Simulation summary

formula & symmetry & case & theory & remark & transition level above valence band (+4/+3) [eV] & transition level below conduction band (+4/+3) [eV] \\
\hline
bixbyite indium(III) oxide & Ia$\bar{3}$ & substitutional nitrogen on the oxygen site neighboring the hydrogen interstitial & hybrid DFT (HSE06) & N_O–H_i(+4) may not be converged & 0.94 & 1.66 \\